Calculated properties

With DFT-r2SCAN, we obtain for Nb4 Ru1 in C2/m, No. 12 a shear modulus of 72 GPa and a Young's modulus of 193 GPa.
Calculations on Hf5 N6 Nb1 in C2/m, No. 12 with DFT-r2SCAN yield a shear modulus of 157 GPa and a Young's modulus of 399 GPa.
With DFT-r2SCAN, we obtain for Cu1 Ge4 O12 Tb2 in P$\bar{1}$, No. 2 a shear modulus of 43 GPa and a Young's modulus of 114 GPa.
Calculations on ErPdIn in P-62m with DFT-r2SCAN yield a shear modulus of 33 GPa and a Young's modulus of 88 GPa.
With DFT-r2SCAN, we obtain for O5 Y2 Zr1 in Pnma, No. 62 a shear modulus of 104 GPa and a Young's modulus of 263 GPa.
With DFT-r2SCAN, we obtain for Cd4 F6 O1 in P4$_2$/nmc, No. 137 a shear modulus of 33 GPa and a Young's modulus of 89 GPa.
Calculations on K1 Li1 S1 in P4/nmm, No. 129 with r²SCAN+rVV10 yield a shear modulus of 19 GPa and a Young's modulus of 49 GPa.
Calculations on Mg1 Ni2 O4 in I4$_1$/amd, No. 141 with DFT-r2SCAN yield a shear modulus of 63 GPa and a Young's modulus of 170 GPa.
Calculations on BiScS2 in C2/c with r²SCAN+rVV10 yield a shear modulus of 20 GPa and a Young's modulus of 55 GPa.
With DFT-r2SCAN, we obtain for potassium gadolinium double molybdate in Pbcn, No. 60 a shear modulus of 18 GPa and a Young's modulus of 46 GPa.
Calculations on In3 Se3 Te1 in R$\bar{3}$, No. 148 with r²SCAN+rVV10 yield a shear modulus of 15 GPa and a Young's modulus of 40 GPa.
With r²SCAN+rVV10, we obtain for Hg1 Mg4 S5 in R3m, No. 160 a shear modulus of 18 GPa and a Young's modulus of 50 GPa.
Calculations on Ir2 Si2 Th1 in I4/mmm, No. 139 with DFT-r2SCAN yield a shear modulus of 123 GPa and a Young's modulus of 306 GPa.
Calculations on Cu2 La2 Mg1 in P4/mbm, No. 127 with r²SCAN+rVV10 yield a shear modulus of 17 GPa and a Young's modulus of 46 GPa.
With r²SCAN+D4, we obtain for Sb2 Se2 Te1 in R$\bar{3}$m, No. 166 a shear modulus of 20 GPa and a Young's modulus of 49 GPa.
With DFT-r2SCAN, we obtain for antiperovskite Sc$_3$AlC a shear modulus of 90 GPa and a Young's modulus of 211 GPa.